crystal, space group, theory, result
Sr3ZrV2O9, C2, r2SCAN+U, quadrupole coupling size (V) 3.77 MHz; highest NQR line (V) 0.724 MHz
CsPaV2O7, P4/mmm, r2SCAN, quadrupole coupling size (V) 0.860 MHz; highest NQR line (V) 0.184 MHz
Li2Ba2SbP, P-6m2, r2SCAN+rVV10, quadrupole coupling size (Sb) 69.9 MHz; highest NQR line (Sb) 21.0 MHz; field gradient Vzz (P) -0.62 ×10²¹ V/m²; field gradient's asymmetry (P) 0.00
CsGdSeS, P63mc, r2SCAN+rVV10, quadrupole coupling size (S) 0.582 MHz; highest NQR line (S) 0.291 MHz
hexagonal La8NiIn3, P63mc, r2SCAN, quadrupole coupling size (In) 61.5 MHz; highest NQR line (In) 10.2 MHz
EuPdCuP2, I-4m2, r2SCAN, quadrupole coupling size (Cu) 1.66 MHz; highest NQR line (Cu) 0.828 MHz; field gradient Vzz (P) 7.50 ×10²¹ V/m²; field gradient's asymmetry (P) 0.05
monoclinic C3H6Cl4CuN2O, P21/c, r2SCAN+rVV10, quadrupole coupling size (O) 7.85 MHz; highest NQR line (O) 2.16 MHz
Rh2SbAs, Pmc21, r2SCAN, quadrupole coupling size (As) 115 MHz; highest NQR line (As) 58.8 MHz
orthorhombic CrAlB4, Immm, r2SCAN, quadrupole coupling size (Al) 1.82 MHz; highest NQR line (Al) 0.547 MHz; field gradient Vzz (B) 1.01 ×10²¹ V/m²; field gradient's asymmetry (B) 0.06; quadrupole coupling size (B) 0.992 MHz; highest NQR line (B) 0.496 MHz
tetragonal Sr2MgIr3Sn4, P-4m2, r2SCAN, quadrupole coupling size (Mg) 2.14 MHz; highest NQR line (Mg) 0.643 MHz
tetragonal TiVGe, I4/mmm, r2SCAN, quadrupole coupling size (V) 1.78 MHz; highest NQR line (V) 0.382 MHz; field gradient Vzz (Ge) -1.80 ×10²¹ V/m²; field gradient's asymmetry (Ge) 0.00; quadrupole coupling size (Ge) 8.53 MHz; highest NQR line (Ge) 1.42 MHz
triclinic C10H26Cl2MgN6O8, P-1, r2SCAN+rVV10, quadrupole coupling size (Cl) 4.09 MHz; highest NQR line (Cl) 2.29 MHz
tetragonal Sr2MgAu4Ge3, P-4m2, r2SCAN, quadrupole coupling size (Mg) 0.984 MHz; highest NQR line (Mg) 0.295 MHz
C14H14BrNO4, P21, r2SCAN+rVV10, quadrupole coupling size (Br) 555 MHz; highest NQR line (Br) 278 MHz
orthorhombic CaSc2Se3, Immm, r2SCAN, quadrupole coupling size (Sc) 6.42 MHz; highest NQR line (Sc) 1.37 MHz
trigonal BaLaNi2P2, P-3m1, r2SCAN, quadrupole coupling size (La) 31.3 MHz; highest NQR line (La) 6.70 MHz; field gradient Vzz (Ni) 4.77 ×10²¹ V/m²; field gradient's asymmetry (Ni) 0.00; quadrupole coupling size (Ni) 18.7 MHz; highest NQR line (Ni) 9.33 MHz
orthorhombic Au14ZnGa, Cmmm, r2SCAN, quadrupole coupling size (Ga) 3.63 MHz; highest NQR line (Ga) 1.82 MHz
orthorhombic La2TiNbN5, Cmc21, r2SCAN, quadrupole coupling size (Nb) 63.2 MHz; highest NQR line (Nb) 9.86 MHz
monoclinic SrVOSe2, C2/m, r2SCAN, quadrupole coupling size (O) 1.25 MHz; highest NQR line (O) 0.375 MHz
monoclinic KThF5, C2/c, r2SCAN, quadrupole coupling size (Th) 1908 MHz; highest NQR line (Th) 515 MHz
monoclinic Ba4PdCu, P2/m, r2SCAN+rVV10, quadrupole coupling size (Cu) 6.52 MHz; highest NQR line (Cu) 3.39 MHz
LaPd3PtB, P6/mmm, r2SCAN, quadrupole coupling size (B) 0.515 MHz; highest NQR line (B) 0.258 MHz
tetragonal BaZnIn3, I4mm, r2SCAN, quadrupole coupling size (Zn) 3.50 MHz; highest NQR line (Zn) 1.05 MHz
tetragonal HfTa2Nb3, P4/mmm, r2SCAN, quadrupole coupling size (Ta) 285 MHz; highest NQR line (Ta) 61.0 MHz
tetragonal In2GaBi, P4/mmm, r2SCAN+rVV10, quadrupole coupling size (Ga) 12.3 MHz; highest NQR line (Ga) 6.13 MHz; field gradient Vzz (Bi) 11.1 ×10²¹ V/m²; field gradient's asymmetry (Bi) 0.00; quadrupole coupling size (Bi) 113 MHz; highest NQR line (Bi) 18.8 MHz
orthorhombic SrCu2Al3, Cmcm, r2SCAN, quadrupole coupling size (Cu) 10.1 MHz; highest NQR line (Cu) 5.22 MHz
hexagonal V4SnC2S, P-6m2, r2SCAN, quadrupole coupling size (S) 3.00 MHz; highest NQR line (S) 1.50 MHz
tetragonal Ta2Nb, I4/mmm, r2SCAN, quadrupole coupling size (Nb) 1.60 MHz; highest NQR line (Nb) 0.267 MHz
SrMo2O4(AsO4)2, P21/c, r2SCAN, quadrupole coupling size (Mo) 4.39 MHz; highest NQR line (Mo) 1.19 MHz; field gradient Vzz (As) -5.40 ×10²¹ V/m²; field gradient's asymmetry (As) 0.96; quadrupole coupling size (As) 40.6 MHz; highest NQR line (As) 23.2 MHz
tetragonal Zn2SnSiN4, I-4, r2SCAN, quadrupole coupling size (N) 1.23 MHz; highest NQR line (N) 1.13 MHz
orthorhombic RuN2, Pnnm, r2SCAN, quadrupole coupling size (N) 1.94 MHz; highest NQR line (N) 1.89 MHz
orthorhombic La2CoNi, Amm2, r2SCAN, quadrupole coupling size (Ni) 12.8 MHz; highest NQR line (Ni) 7.30 MHz